Simulation summary

| compound | symmetry | functional | surface energy σ [J/m^2] |
|---|---|---|---|
| triclinic Nb2O9V4(11-3) slab | #1 | r²SCAN | 1.45 |
| tetragonal CoPd5Ti2(101) slab | #139 | r²SCAN | 1.79 |